DFT results

the reaction CH3CH(CH3)OH* → CH3CH(CH3)O* + H* on Ru(0001) precovered with 5.9 Cl per nm², 1.02 nm² cell
functional: harmonic transition-state theory on r2SCAN+rVV10//rev-vdW-DF2
remark: the same calculation in rev-vdW-DF2 missed its lab check on clean surfaces' barriers; any barrier to entering the layer is left out; may be too fast, as any rise to the separated fragments isn't counted
log10(s$_{r}$) at 300 °C, with s$_{r}$ the reactive sticking coefficient without blocking by the layer: -2.3